Al6RhBa (P4/mmm, #123), neutral rhodium-on-aluminum antisite (Rh_{Al}) (next to 5 Al), 32-site supercell by DFT (r2SCAN) → mean outward relaxation of the nearest neighbours around the defect -0.134 angstrom, maximum host-atom displacement Δr_max 0.159 angstrom
Ti4BaO6 (P4/mmm, #123) by MGGAC → electronic DOS in a window of about ±0.4 eV centered on the Fermi energy 0.418 states/eV per atom
Hf8CN4 (R-3m, #166), arsenic incorporated on the nitrogen sublattice (As_{N}) (site 2 of 2), 1 of 8 replaced by SevenNet-0 (machine-learned potential) → substitution energy 4.38 eV
ZrScSe (P4/nmm, #129), (1 0 1)-oriented surface, d_slab = 10.4 Å by DFT (PBEsol) → surface energy 1.66 J/m²
Ga2AuMg2 (C2/m, #12) by HSEsol → electronic DOS in a window of about ±0.4 eV centered on the Fermi energy 0.264 states/eV per atom
AgHS (Aem2), Cl substituting for S, 1 in 8 by rVV10 → calculated largest spacing between adjacent energy levels near the Fermi level 0.823 eV, calculated occupied-unoccupied gap 0.000 eV
Cd3ZnPt2Pd6 (I4mm, #107) by DFT (r2SCAN) → compression modulus 160 GPa
AlAg6 (I4/mmm, #139) by PET-MAD-S 1.6 (machine-learned potential) → E_form -0.01 eV/atom
Sc4Sb3Se (Pmm2), neutral Se vacancy, 32-atom cell by r2SCAN+SOC → electronic DOS in a window of about ±0.4 eV centered on the Fermi energy 0.439 states/eV per atom
Au3ZnPt4 (Fmm2, #42) by DFT (r2SCAN) → E_form -0.09 eV/atom
Cu2RuTa (I4/mmm, #139), molybdenum incorporated on the ruthenium sublattice (Mo_{Ru}), 1 of 9 replaced by DFT (r2SCAN) → substitution energy 1.34 eV
Ni2Co7 (P-31m, #162) by PET-OMat-S (machine-learned potential) → E_form 0.01 eV/atom
Al2AgCo2 (R3m, #160), lead incorporated on the aluminum sublattice (Pb_{Al}) (next to 3 Ag, 6 Al and 3 Co), 1 of 14 replaced by WC → electronic DOS in a window of about ±0.4 eV centered on the Fermi energy 0.822 states/eV per atom, spin polarization around the Fermi energy -40.28 %, net μ_spin per cell 12.89 μB, maximum atom-resolved spin moment 1.595 μB
RhCr (P4/mmm, #123) by HISS → calculated band-gap energy 0.00 eV
Sn2Pb3S4Se (C2, #5), bismuth incorporated on the lead sublattice (Bi_{Pb}) (site 3 of 3), 1 of 15 replaced by DFT (PBEsol) (remark: doubtful) → substitution energy 0.65 eV
platinum, (1 1 0)-oriented surface, d_slab = 9.7 Å by r2SCAN+SOC → surface energy 2.08 J/m² [measured: Pt (Fm-3m): mean surface energy = 2.28 J/m² (polycrystal)]